First-principles data

Q: What does r2SCAN give for LaCu6 intermetallic (P21/c, No. 14)?
A: The maximum ρλ over the transport axes is 26.1 ×10⁻¹⁶ Ω m².

Task: estimate the r2SCAN result for Mg3Pt2Si2 (Pbcm).
Answer: mean atomic volume 17.4 Å³ per atom

Task: estimate the r2SCAN result for FeCoNi3 intermetallic (Cmcm, No. 63).
Answer: Fe 3d orbital occupancy per atom 6.6, centroid of the occupied Fe 3d PDOS (E_F = 0) -3.42 eV, Co 3d orbital occupancy per atom 7.7, centroid of the occupied Co 3d PDOS (E_F = 0) -2.87 eV, Ni 3d orbital occupancy per atom 8.8 and centroid of the occupied Ni 3d PDOS (E_F = 0) -2.39 eV

Q: What does r2SCAN give for strontium palladium platinum oxide (Sr2PdPtO6) (R-3, No. 148)?
A: The electron band mass is 2.10 m0.

Task: estimate the r2SCAN+rVV10 result for cesium samarium zinc telluride (CsSmZnTe3) (Cmcm, No. 63).
Answer: shear modulus of elasticity 13.6 GPa, elastic modulus (E) 33.8 GPa, lateral contraction ratio ν 0.25, crystal density 5.56 g/cm3, bulk modulus 20.8 GPa and universal elastic anisotropy index 1.7
In the lab, it shows a density of 5.575 g/cm³ (orthorhombic, 153 K, calculated from X-ray cell).

Task: estimate the r2SCAN+U result for Zn2VO4 (P4122).
Answer: vanadium electric field gradient (V_zz) -10.0 ×10²¹ V/m², EFG asymmetry (V) 0.75, unsigned quadrupole coupling constant (QCC) of V 12.6 MHz and V NQR frequency ν_NQR (highest line) 2.53 MHz

Task: estimate the r2SCAN+U result for scandium aluminum vanadium oxide (ScAlV2O6) (P1, No. 1).
Answer: single-crystal elastic constant C44 83.1 GPa, single-crystal elastic constant C55 96.4 GPa, single-crystal elastic constant C66 107 GPa, single-crystal elastic constant C14 2.1 GPa, single-crystal elastic constant C15 4.3 GPa and single-crystal elastic constant C16 -2.0 GPa

Task: estimate the r2SCAN result for AlB2-type B2Cr.
Answer: maximum ρλ over the transport axes 14.2 ×10⁻¹⁶ Ω m²